First-principles data

We ran PBEsol on r2SCAN+rVV10 geometries on a free-standing (001) film of 10 cation layers cut from rutile (P42/mnm) TiO2 (2×2 cell, with 2 NH3 taken up on each face per 84 Å² cell) (remark: not checked against measurements; sensitive to the arrangement of H) and found that its magnitude of the difference between its faces' vacuum levels is 0.00 eV.